compound; case; theory; remark; decadic logarithm of the uptake rate ratio r(Cu(111))/r(SiOCH) at 250 °C; decadic logarithm of the uptake rate ratio r(Cu(111))/r(SiOCH) at 400 °C; decadic logarithm of the uptake rate ratio r(Cu(111))/r(SiOCH) at 550 °C
pristine Cu(111) against a methylated amorphous SiO2 model of SiOCH bearing 2.8 Si-CH3 and 1.4 OH groups per nm²; "initial uptake of Si2Cl6 after the inhibitor (dimethylamino)trimethylsilane (100 Pa; a full layer wherever it stays), under 10 Pa of precursor"; transition-state theory on r2SCAN+rVV10 (no better than guessing on published processes); "this method missed its lab check on sticking probabilities; first steps on ideal surfaces, not a film's selectivity; one patch of a glass that a learned potential made; the slab may have a lower form; this approach missed its lab check on selectivity; uptake on Cu(111) may be too low; uptake on SiOCH may be too low"; 9.6; 7.8; 6.4